La2Zr2O5Te2 (space group I4/mmm, No. 139), at 9 GPa / HSE06 / (V − V0)/V0 -11.17 %